First-principles data

formula  space group  theory  result
LiMoO2(PO4)  P21/c  r²SCAN  electric field gradient (EFG) V_zz at lithium nuclei -0.115 ×10²¹ V/m²; η_Q(Li) 0.51; magnitude of C_Q(Li) 0.111 MHz; highest Li NQR frequency 0.058 MHz; electric field gradient (EFG) V_zz at molybdenum nuclei -9.11 ×10²¹ V/m²; η_Q(Mo) 0.95
EuCu4Al8  I4/mmm  r²SCAN  electric field gradient (EFG) V_zz at europium nuclei 1.77 ×10²¹ V/m²; η_Q(Eu) 0.00; magnitude of C_Q(Eu) 38.6 MHz; highest Eu NQR frequency 11.6 MHz; electric field gradient (EFG) V_zz at copper nuclei -2.31 ×10²¹ V/m²; η_Q(Cu) 0.75
Cs2TlAgBr4  Cmcm  r²SCAN+rVV10  electric field gradient (EFG) V_zz at silver nuclei -8.29 ×10²¹ V/m²; η_Q(Ag) 0.75
BaRuIrO6  P312  r²SCAN  electric field gradient (EFG) V_zz at barium nuclei -5.49 ×10²¹ V/m²; η_Q(Ba) 0.00; magnitude of C_Q(Ba) 31.4 MHz; highest Ba NQR frequency 15.7 MHz; electric field gradient (EFG) V_zz at ruthenium nuclei 4.43 ×10²¹ V/m²; η_Q(Ru) 0.00
Ti2FeNi  P4/mmm  r²SCAN  electric field gradient (EFG) V_zz at nickel nuclei -0.59 ×10²¹ V/m²; η_Q(Ni) 0.00; magnitude of C_Q(Ni) 2.30 MHz; highest Ni NQR frequency 1.15 MHz
YScPd2Ga2  P-3m1  r²SCAN  electric field gradient (EFG) V_zz at yttrium nuclei -3.10 ×10²¹ V/m²; η_Q(Y) 0.00; electric field gradient (EFG) V_zz at scandium nuclei 0.42 ×10²¹ V/m²; η_Q(Sc) 0.00; magnitude of C_Q(Sc) 2.26 MHz; highest Sc NQR frequency 0.484 MHz
ScAlCr2S6  R3  r²SCAN  electric field gradient (EFG) V_zz at scandium nuclei 0.039 ×10²¹ V/m²; η_Q(Sc) 0.00; magnitude of C_Q(Sc) 0.207 MHz; highest Sc NQR frequency 0.044 MHz; electric field gradient (EFG) V_zz at aluminum nuclei 0.24 ×10²¹ V/m²; η_Q(Al) 0.00
Pd3Ga2  I4/mmm  r²SCAN  electric field gradient (EFG) V_zz at gallium nuclei 0.92 ×10²¹ V/m²; η_Q(Ga) 0.00; magnitude of C_Q(Ga) 3.79 MHz; highest Ga NQR frequency 1.89 MHz
LaRh3Bi2  P21/m  r²SCAN  electric field gradient (EFG) V_zz at lanthanum nuclei -2.61 ×10²¹ V/m²; η_Q(La) 0.65; magnitude of C_Q(La) 13.0 MHz; highest La NQR frequency 2.66 MHz
Ba4SbOTe  Cmcm  r²SCAN+rVV10  electric field gradient (EFG) V_zz at antimony nuclei 4.34 ×10²¹ V/m²; η_Q(Sb) 0.77; magnitude of C_Q(Sb) 57.0 MHz; highest Sb NQR frequency 15.6 MHz; electric field gradient (EFG) V_zz at oxygen nuclei 3.20 ×10²¹ V/m²; η_Q(O) 0.11
Y2ScC2  C2/m  r²SCAN  electric field gradient (EFG) V_zz at scandium nuclei -10.2 ×10²¹ V/m²; η_Q(Sc) 0.88; magnitude of C_Q(Sc) 54.3 MHz; highest Sc NQR frequency 10.7 MHz
K2LiCrSe4  Fddd  r²SCAN+rVV10  electric field gradient (EFG) V_zz at potassium nuclei 0.89 ×10²¹ V/m²; η_Q(K) 0.28; magnitude of C_Q(K) 1.30 MHz; highest K NQR frequency 0.659 MHz; electric field gradient (EFG) V_zz at lithium nuclei -0.04 ×10²¹ V/m²; η_Q(Li) 0.23
sinoite (Si2ON2)  -  r²SCAN  electric field gradient (EFG) V_zz at nitrogen nuclei -4.68 ×10²¹ V/m²; η_Q(N) 0.05; magnitude of C_Q(N) 2.31 MHz; highest N NQR frequency 1.76 MHz
Ti6VS12  C2/m  r²SCAN  electric field gradient (EFG) V_zz at vanadium nuclei -0.36 ×10²¹ V/m²; η_Q(V) 0.39; magnitude of C_Q(V) 0.452 MHz; highest V NQR frequency 0.095 MHz
YMgRh2  P4/mmm  r²SCAN  electric field gradient (EFG) V_zz at yttrium nuclei 2.58 ×10²¹ V/m²; η_Q(Y) 0.00; electric field gradient (EFG) V_zz at magnesium nuclei -0.13 ×10²¹ V/m²; η_Q(Mg) 0.00; magnitude of C_Q(Mg) 0.613 MHz; highest Mg NQR frequency 0.184 MHz
BaRh2Sb  R-3m  r²SCAN+rVV10  electric field gradient (EFG) V_zz at antimony nuclei 8.41 ×10²¹ V/m²; η_Q(Sb) 0.00; magnitude of C_Q(Sb) 110 MHz; highest Sb NQR frequency 33.1 MHz